DFT results

Formula  Symmetry  System  Theory  Remark  Cleavage energy Ecl [J/m²]
In₂SSe₂  C2/m  2D slab, 2-layer  rVV10  -  0.35
CaSb₂F₁₂  C2  2D slab, 1 monolayer  r2SCAN+D3(BJ)  -  0.19
NpSeO₅  P2₁/m  2D slab, 1 monolayer  rVV10  doubtful: the cells may be in different spin or electronic states, so their differences needn't come from the stated change  0.50
NiSe (nickel selenide)  P-3m1  2D slab, 2-layer  r2SCAN+rVV10  -  0.41
WSnS4  Pmmn  sheet, 2 layers  LDA  -  0.34
Li₂H₆PtO₆  P-3  2D slab, 2-layer  r2SCAN+D3(BJ)  doubtful: the cell isn't fully relaxed  0.89
Hf₂S₃Te  Pm  2D slab, 2-layer  rev-vdW-DF2  -  0.32
DySBr  Pmmn  2D slab, 2-layer  r2SCAN+D3(BJ)  doubtful  0.23